When P on S's site in Ge4SeS3 (space group P-1) (an ordered alloy, on the 2i site with 3 Ge neighbours at a mean 2.44 Å) is calculated with DD-RSH-CAM, the r_min(P–Ge), charge state q = 0 is 2.42 Å, the Δr(P) from the lattice site, q = 0 is 0.15 Å, the r_min(P–Ge), charge state q = -1 is 2.44 Å and the Δr(P) from the lattice site, q = -1 is 0.15 Å.